Simulation summary

derived from the study of a defect (r²SCAN, against HSE06's band edges), and from the study of self-trapping (r²SCAN, with the carrier's self-interaction removed) predicts that gamma-tellurium dioxide in P2₁2₁2₁ has an energy cost of replacing a hole with a proton of -1.34 eV.
r²SCAN gives Pd₄Pt₄Bi intermetallic in I4/mmm a formation energy of -0.1 eV atom⁻¹.
r²SCAN predicts that ordered Hf₁.₅Zr₀.₅C in R-3m has a formation energy of -0.7 eV atom⁻¹.
r²SCAN gives Ni4Si in I4/m a compression modulus of 237 GPa.
r²SCAN predicts that CaThNb₂O₈ (calcium thorium niobium oxide) in C2 has an elongation of the crystal's equilibrium form of 1.047, a particle flatness (Wulff model) of 1.08 and a sphericity of the Wulff shape of 0.94.
r²SCAN predicts that the (10-10) surface of LiHg3 in P63/mmc has an E_surf of 0.3 J/m².
r²SCAN gives calcium metagermanate wollastonite in P-1 a density of 3.69 g/cm³, a ΔE vs. competing phases of 12 meV/atom and a cohesive energy of 5.42 eV atom⁻¹. In the lab, it shows a density of 3.75 g/cm³ (wollastonite type).
r²SCAN gives MoNiP (molybdenum nickel phosphide) in Pnma a shear elastic modulus of 77 GPa and an E of 210 GPa.
r²SCAN predicts that Ho₅Ni₂Bi intermetallic in I4/mcm has a shear elastic modulus of 23 GPa and an E of 61 GPa.
PBEsol predicts that HfAu₂ intermetallic in I4/mmm has a density of 17.65 g/cm³, a ΔE vs. competing phases of -44 meV/atom and a D(E_F) of 0.52 per eV per atom.
r²SCAN+rVV10 predicts that the (11-1) surface of Cd2AsCl2 in P21/c (remark: about 0.6 eV less on a face of like energy) has an electron affinity (semilocal DFT) of 4.15 eV and an ionisation energy I at the semilocal level of 5.58 eV.
r²SCAN gives Ta₅Ru₃ intermetallic in Cmmm a magnetization M of 0.0 μB per atom.
r²SCANh predicts that In₇GaSi₈O₂₈ in C2 has a formation energy of -2.5 eV atom⁻¹.
r²SCAN predicts that Na₂Pd₃Tl intermetallic in R-3m has a shear elastic modulus of 33 GPa and an E of 86 GPa.
PBEsol gives the (20-21) facet of D019 ZrNi₃ in P6₃/mmc (treated as non-magnetic) an electron work function of 4.4 eV.
r²SCAN+rVV10 gives the (103) facet of LiSc₃Pt₄ intermetallic in P4/mmm an electron work function of 3.8 eV.